DFT results

- InTa<sub>2</sub>Se<sub>4</sub> (space group Imm2): r²SCAN+rVV10 (remark: metallic, and in good metals electrons carry most of the heat) bulk over shear modulus 1.82, longitudinal sound speed 3.33 km/s, transverse sound speed 1.87 km/s, mean sound speed 2.08 km/s, Debye temperature 214 K, minimum lattice thermal conductivity 0.47 W/(m K)